Calculated properties

| crystal | space group | system | theory | remark | result | expt. |
|---|---|---|---|---|---|---|
| MoAs2 | No. 139 | (1 0 0) facet, 8.4 Å thin film | PBE | doubtful: it includes the strain energy of another functional's geometry | surface energy σ 0.8 J/m² | - |
| Ca2CdGe | No. 69 | substitutional hafnium on the calcium site (14-fold site), doped with 6.25% hafnium | PBE | - | electronic DOS in a window of about ±0.4 eV centered on the Fermi energy 0.452 states/eV per atom | - |
| ordered Zr0.5Ti0.5Si | - | slab cut parallel to the (100) plane, around 7 Å in thickness, indices relative to the ordered structure's axes, outermost Ti exchanged for Hf | PBE | - | work function Φ 3.6 eV | - |
| ordered Ge0.5Si0.5O2 | No. 20 | - | PBE | - | lattice constant a 7.179 Å; lattice constant b 7.184 Å; lattice constant c 7.116 Å | - |
| SiSSe | - | substitutional bismuth on the selenium site in a sheet, 1 of 12 replaced | PBE+D3(BJ) | doubtful | work function Φ 5.0 eV | - |
| C40 CrSi2 | No. 180 | (0001) facet, 4.2 Å thin film | AM05 | doubtful | work function Φ 4.2 eV | CrSi2 (P6222): work function = 3.9 eV (approximate mid-value of reported values) |
| TiS3 | No. 11 | 2D sheet, 3-layer stack | r2SCAN+D3(BJ) | - | average nearest-neighbor distance 2.243 Å; z_max − z_min of the atomic positions 23.15 Å; average interlayer spacing 8.741 Å | - |
| ordered MgSi0.5Ge0.5N2 | No. 7 | - | PET-OMat-S (machine-learned potential) | - | volume per atom 11 Å3/atom | - |